First-principles data

- wurtzite gallium nitride, nearest-neighbor v_N–Fe_Ga pair, charge +3, spin 5/2, about C3v symmetry, nucleus: Ga with 4 N at 1.93 to 1.95 Å, 5.0 Å from the atom with the most spin, mean of 3 alike: HSE06 hybrid DFT ⁶⁹Ga quadrupole coupling constant -8.28 MHz, EFG asymmetry parameter η 0.75, integrated spin magnetization in the atom's Voronoi volume 0.000 electrons
- β-gallium oxide [#12], O_i center, charge +1, spin 1/2, about C1 symmetry, nucleus: Ga with 6 O at 1.92 to 2.06 Å, 2.94 Å from the atom with the most spin: HSE06 hybrid DFT ⁶⁹Ga quadrupole coupling constant -11.6 MHz, EFG asymmetry parameter η 0.78, integrated spin magnetization in the atom's Voronoi volume -0.002 electrons, s-projected spin magnetization within the atom's PAW sphere -0.001 electrons, Np↑ − Np↓ in the atom's PAW sphere -0.002 electrons
- IGZO (InGaZnO4) [#10], nearest-neighbor v_Ga–W_In pair, Ga and Zn ordered in rows, charge +1, spin 1/2, on the In site with 6 O at a mean 2.19 Å, about C1 symmetry, nucleus: Ga with 5 O at 1.81 to 2.15 Å, 2.15 Å from the atom with the most spin: r2SCAN on HSE06 geometries (remark: not fully relaxed) ⁶⁹Ga quadrupole coupling constant -17.1 MHz, integrated spin magnetization in the atom's Voronoi volume -0.007 electrons